Simulation summary

We ran phonons at Γ and the response to a field (r2SCAN) on KTaN2 [I-42d] (temperature: 300, bands: hse06, carriers: holes, doping: 19) and found that its static dielectric constant used in AMSET is 11.5 and its effective PO phonon energy ħω_PO is 47 meV.